According to r2SCAN+rVV10, a freestanding (100)-oriented monoclinic HfO2 (P21/c) thin film with a thickness of 6 cation layers (27 Å² surface cell, 2 H2O added to each of the top and bottom faces) (remark: not checked against measurements; sensitive to the arrangement of H; the k-mesh can miss a band edge) has an ionisation energy (mean of both faces) of 7.16 eV, an electron affinity (mean of both faces) of 2.43 eV and a calculated band gap (counting any surface states) of 4.73 eV.
According to one-shot HSE06 on r2SCAN+rVV10 orbitals and geometries, a slab model of the orthorhombic Pca21 ZrO2 (101) surface (free-standing, 8 cation layers) (polar axis ∥ c, 1×2 cell (74 Å²), F⁻ added on the (+) face and O→F substitution on the (−) face, 3 each per cell) (remark: not checked against measurements; the k-mesh can miss a band edge) has an ionisation energy (polarization's positive face) of 8.22 eV, an ionisation energy (polarization's negative face) of 7.03 eV, an electron affinity (polarization's positive face) of 3.59 eV, an electron affinity (polarization's negative face) of 2.41 eV and a calculated band gap (counting any surface states) of 4.62 eV.
At the HSE06 on r2SCAN+rVV10 geometries level, a slab model of the orthorhombic Pca21 Hf0.5Zr0.5O2 (010) surface (free-standing, 6 cation layers) (clean slab, biaxial strain of -1.5%, polar axis along c, alternating Hf/Zr layers) (remark: this method missed its lab check; the k-mesh can miss a band edge) shows an ionisation energy (from the bulk band edge, mean of both faces) of 8.35 eV.